Simulation summary

1. 2H-phase WSe<sub>2</sub> (P63/mmc) with 6.25% substitution of Cl for Se (dopant density 2.0×10²¹ cm⁻³), bulk layered crystal, periodic array of neutral dopants, at the undoped r2SCAN+rVV10 lattice, no spin-orbit coupling: r2SCAN on r2SCAN+rVV10 geometries (remark: the same calculation in HSE06 missed its lab check; the sampled k-points may miss some valleys) optical effective mass (undoped host with as many electrons in jellium) 0.633 m_e, unscreened plasma energy (undoped host with as many electrons in jellium) 2.10 eV
2. Ta(NtBu)(NEt2)3 adsorbed on Si(100)-(2×1), with one F on each dimer atom, coverage 0.42 per nm², intact: ωB97M-V//r2SCAN+rVV10 (remark: not checked against measurements; at best metastable, as a reacted form is lower in r2SCAN+rVV10) adsorption energy (negative if bound) -1.20 eV
3. aqueous-phase scission by H<sub>3</sub>PO<sub>4</sub> of the Ga–O linkage in the [Ga(OH)<sub>3</sub>–OSi(OH)<sub>3</sub>]⁻ cluster representing a silicate of gallium, 3 further explicit waters, etchant at 1 mol/L, a path on which the metal first binds the new group: ωB97M-V/C-PCM//B3LYP-D4 (remark: this method missed its lab check; the metal has fewer neighbors than in many solids, so may react far more easily than its film; the metal may hold too few waters; ωB97M-V's barriers on metals are below measured ones; forms with a further bridge, which can be much lower, were left out) Gibbs energy barrier at 25 °C (largest rise from the reactants or any minimum reached first) 52.8 kJ/mol, log10 of the Eyring rate per bond in s⁻¹ (25 °C, 1 mol/L of etchant) 3.6
4. overall reaction Mo(PF<sub>3</sub>)<sub>6</sub>(g) + 2 N<sub>2</sub>O(g) → Mo(s) + 2 POF<sub>3</sub>(g) + 4 PF<sub>3</sub>(g) + 2 N<sub>2</sub>(g): optB88-vdW//rev-vdW-DF2 (remark: this method missed its lab check, putting depositions too far uphill) electronic reaction energy -3.10 eV, reaction free energy with each gas at 1 bar (200 °C) -7.38 eV, reaction free energy with each gas at 1 bar (300 °C) -8.18 eV, reaction free energy with each gas at 1 bar (400 °C) -8.97 eV
5. (101) surface of α-cristobalite SiO<sub>2</sub> with 4.9 Q³ silanols/nm², band of the Ru-C stretch of CH bonded to two C and Ru (one mode per cell) at the reacting site before the step O-Ru(C5H5)* + HCOOH → O-Ru(O2CH)* + CpH (earlier: RuCp2 binds at O-H and loses Cp as CpH), 1.6 nm² cell: rev-vdW-DF2 mean length of the stretching bonds 2.093 Å
6. CuAu-I ordered InGaAs2 [P-4m2], Be on Ga's site next to S on As's site, an ordered alloy, in its lowest form at each charge: HSE (remark: not checked against measurements) change in formation energy at a hydrostatic volume change of -1.5% (charge 0) -112 meV, change in formation energy at a hydrostatic volume change of +1.5% (charge 0) 106 meV, change in formation energy at -2% biaxial strain in the (001) plane (charge 0) -165 meV, change in formation energy at +2% biaxial strain in the (001) plane (charge 0) 142 meV, change in formation energy at -1% strain under uniaxial stress along [100] of the tetragonal cell in the most favourable orientation (charge 0) -43 meV, change in formation energy at +1% strain under uniaxial stress along [100] of the tetragonal cell in the most favourable orientation (charge 0) 32 meV
7. amorphous Ga-Zn oxide (Ga:Zn = 5:1), Ga atom (bonded to 5 O; 3.93 Å from the defect) at an O vacancy (charge +2; the missing O was bonded to 3 Ga; nearest metals Ga at 1.8 Å, Ga at 1.9 Å, Ga at 2.6 Å, Ga at 3.2 Å and Ga at 3.3 Å): HSE06 on r2SCAN geometries (remark: such values missed their lab check; a learned potential made the glass; includes a lasting rearrangement of the glass) quadrupole coupling C_Q of ⁷¹Ga -18.0 MHz
8. gas-phase ion-pair formation e⁻ + LaH(tBu)2 → LaH(tBu)⁺ (rearranged) + tBu⁻ + e⁻: PBE0-D3(BJ)//ωB97X-D3(BJ) (remark: not checked against measurements) thermochemical threshold energy at 0 K 7.36 eV